{"compound": "CuGa₂AsSe₂", "space_group": "I4̄m2", "method": "HSE", "calculated minimum direct energy gap [eV]": 0.89, "calculated Eg (with SOC) [eV]": 0.81}
{"compound": "Cs3LaV2O8", "space_group": "P-3m1", "method": "HSE", "calculated minimum direct energy gap [eV]": 5.08}
{"compound": "LiSr2ReN4", "space_group": "P21/m", "method": "HSE", "calculated minimum direct energy gap [eV]": 2.86, "calculated Eg (with SOC) [eV]": 2.87}
{"compound": "CuGa₃As₂Se₂", "space_group": "P4̄m2", "method": "HSE", "calculated minimum direct energy gap [eV]": 1.04, "calculated Eg (with SOC) [eV]": 0.96}
{"compound": "SrGeO4H2", "space_group": "I-42d", "method": "HSE", "calculated minimum direct energy gap [eV]": 6.25, "calculated Eg (with SOC) [eV]": 6.16}
{"compound": "ErTiO₃Br", "space_group": "C2/m", "method": "HSE", "remark": "4f levels left out", "calculated minimum direct energy gap [eV]": 4.23, "calculated Eg (with SOC) [eV]": 4.11}
{"compound": "barium metavanadate", "space_group": "C222", "method": "HSEsol", "calculated minimum direct energy gap [eV]": 4.55, "mass per unit volume [g/cm3]": 4.04, "energy relative to competing phases [meV/atom]": -10}
{"compound": "As₂SeS₂", "space_group": "P2₁/c", "method": "HSE", "calculated minimum direct energy gap [eV]": 2.62}
{"compound": "KLaCr₂O₈", "space_group": "P2₁/c", "method": "r2SCANh", "calculated minimum direct energy gap [eV]": 3.86, "calculated Eg (with SOC) [eV]": 3.86, "mass per unit volume [g/cm3]": 3.81, "energy relative to competing phases [meV/atom]": -49}
{"compound": "Cs₂AgAl₃F₁₂", "space_group": "R3̄m", "method": "HSE", "calculated minimum direct energy gap [eV]": 5.86}
{"compound": "potassium hexabromostannate", "space_group": "P2₁/c", "method": "HSE", "calculated minimum direct energy gap [eV]": 2.82}
{"compound": "K₂PbTe₂", "space_group": "P2₁/c", "method": "HSE", "calculated minimum direct energy gap [eV]": 1.76}
{"compound": "Gd₂ZrO₅", "space_group": "C2/c", "method": "HSE", "calculated minimum direct energy gap [eV]": 4.77, "mass per unit volume [g/cm3]": 7.20, "energy relative to competing phases [meV/atom]": 65}
{"compound": "BiInS", "space_group": "Pnma", "method": "HSE", "calculated minimum direct energy gap [eV]": 1.29, "calculated Eg (with SOC) [eV]": 0.56}
{"compound": "CdI2-type silicon disulfide", "space_group": "P3̄m1", "method": "HSE", "calculated minimum direct energy gap [eV]": 2.82}
{"compound": "AlSnO₃", "space_group": "P3̄1m", "method": "HSE", "calculated minimum direct energy gap [eV]": 3.47, "calculated Eg (with SOC) [eV]": 3.47}
{"compound": "magnesium chromate", "space_group": "I4₁/a", "method": "HSE", "calculated minimum direct energy gap [eV]": 2.83}
{"compound": "Ag₂CdSiSeS₃", "space_group": "Pc", "method": "HSE", "calculated minimum direct energy gap [eV]": 2.37, "calculated Eg (with SOC) [eV]": 2.35, "mass per unit volume [g/cm3]": 4.72, "energy relative to competing phases [meV/atom]": 16}
{"compound": "Ti₃Sn₇O₂₀", "space_group": "Cmmm", "method": "HSE", "calculated minimum direct energy gap [eV]": 3.70, "calculated Eg (with SOC) [eV]": 3.70}
{"compound": "KYS₂", "space_group": "R3̄m", "method": "HSE", "calculated minimum direct energy gap [eV]": 4.07}
{"compound": "Sr₃Ga₂O₆", "space_group": "P1", "method": "r2SCAN0", "calculated minimum direct energy gap [eV]": 5.65, "mass per unit volume [g/cm3]": 4.72, "energy relative to competing phases [meV/atom]": 34}
{"compound": "CaSb₂Te₄", "space_group": "R3̄m", "method": "HSEsol", "calculated minimum direct energy gap [eV]": 0.77, "calculated Eg (with SOC) [eV]": 0.41, "mass per unit volume [g/cm3]": 5.91, "energy relative to competing phases [meV/atom]": 43}
{"compound": "delta-Ce₁₁O₂₀", "method": "HSE", "calculated minimum direct energy gap [eV]": 0.08}
{"compound": "Hg₂NpO₄", "space_group": "C2/c", "method": "HSE", "calculated minimum direct energy gap [eV]": 3.42}